DFT results

When the (107) facet of tetragonal Zn2V in I4/mmm, #139 is calculated with r²SCAN, the electron work function is 4.37 eV.
We ran r²SCAN on the (310) facet of cubic perovskite Rh3ScB and found that its electron work function is 4.43 eV.
When the (112) facet of orthorhombic AlHf2Si2 in Immm, #71 is calculated with r²SCAN, the electron work function is 4.29 eV.
When the (10-10) surface of AuCd3 in P63cm is calculated with r²SCAN+rVV10, the electron work function is 4.40 eV.
We ran PBEsol on the (211) facet of cubic CrV in Pm-3m, #221 (NM calculation) and found that its electron work function is 4.12 eV.
We ran r²SCAN on the (130) facet of orthorhombic GaNb3N in Cmcm, #63 and found that its electron work function is 4.21 eV.
We ran r²SCAN+rVV10 on the (211) facet of L21 InZrAu2 and found that its electron work function is 4.17 eV.
We ran r²SCAN on the (101) facet of tetragonal Ga4Sr in I4/mmm, #139 and found that its electron work function is 2.99 eV.
We ran r²SCAN on the (102) facet of orthorhombic AlCu3 in Pmmn, #59 and found that its electron work function is 4.77 eV.
When the (0001) facet of rhombohedral Ti2PSe2 in R-3m, #166 is calculated with r²SCAN+rVV10, the electron work function is 5.49 eV.
When the (100) facet of orthorhombic Cu3Ni2Ba in Cmcm, #63 (NM calculation) is calculated with RPBE, the electron work function is 2.58 eV.
We ran r²SCAN+rVV10 on the (012) facet of orthorhombic Sc2SbSe in Pmmn, #59 and found that its electron work function is 3.17 eV.
We ran r²SCAN on the (01-18) facet of rhombohedral Tm4N3S in R-3m, #166 and found that its electron work function is 1.89 eV.
We ran r²SCAN on the (001) surface of Ta4FeCu in P4/mcc and found that its electron work function is 4.31 eV.
We ran PBEsol on the (210) surface of Fe2VAl in Fm-3m (no spin) and found that its electron work function is 4.33 eV.
We ran r²SCAN on the (105) facet of tetragonal Pt3Co2 in I4/mmm, #139 and found that its electron work function is 5.15 eV.
When the (021) facet of orthorhombic Ga3Ca3Si2 in Cmcm, #63 is calculated with r²SCAN, the electron work function is 3.14 eV.
When the (131) facet of monoclinic ZrHf5N6 in C2/m, #12 is calculated with r²SCAN, the electron work function is 2.15 eV.
When the (110) facet of cubic OsMoTa2 in Fm-3m, #225 is calculated with r²SCAN, the electron work function is 4.72 eV.
When the (100) facet of tetragonal Fe3B in I-4, #82 is calculated with r²SCAN, the electron work function is 4.26 eV.
When the (11-1) surface of Ti5Te8 in C2/m is calculated with r²SCAN, the electron work function is 4.56 eV.
We ran r²SCAN on the (170) facet of orthorhombic AlPd3La3 in Cmcm, #63 and found that its electron work function is 2.95 eV.
We ran r²SCAN on the (11-22) facet of hexagonal Al9NiCa in P63/mmc, #194 (NM calculation) and found that its electron work function is 4.05 eV.
We ran r²SCAN on the (201) facet of monoclinic Nb4TiC4 in C2/m, #12 and found that its electron work function is 3.56 eV.